KLuCr2O8 in P-3m1, trigonal by r²SCAN → formation energy -2.4 eV/atom
K2NaZnB5O10 in C2/c by r²SCAN → formation energy -2.4 eV/atom
NiP2O7 in C2 by r2SCAN+U → formation energy -1.8 eV/atom
Li2Cr2(HPO4)3(PO4) in P1 by r2SCAN+U → formation energy -2.2 eV/atom
C3H13Cl2N3OPt in P-1, triclinic by r2SCAN+rVV10 → formation energy -0.4 eV/atom
Ba2CaUS6 in P2_1/c, monoclinic by r2SCAN+rVV10 → formation energy -2.1 eV/atom
KAgPuCl6 in P-31c by r2SCAN+U → formation energy -1.8 eV/atom
Sc2Zn15Ga2 in R-3m, rhombohedral by r²SCAN → formation energy -0.2 eV/atom
HfRh5Ge in P4/mmm, tetragonal by r²SCAN → formation energy -0.6 eV/atom
RbAuGeSe3 in C2/m, monoclinic by r2SCAN+rVV10 → formation energy -0.6 eV/atom
CsRb2ThBr8 in P2/m, monoclinic by r2SCAN+rVV10 → formation energy -1.9 eV/atom
Pb3V4O3F19 in Cc, monoclinic by r2SCAN+U → formation energy -2.8 eV/atom
LiPaBr5 in C2/c, monoclinic by r2SCAN+rVV10 → formation energy -1.6 eV/atom
ScMgIrZn in F-43m by r²SCAN → formation energy -0.6 eV/atom
SrAgSi3 in I4mm, tetragonal by r²SCAN → formation energy -0.2 eV/atom
YCo2Ge2 in I4/mmm, tetragonal by r²SCAN → formation energy -0.6 eV/atom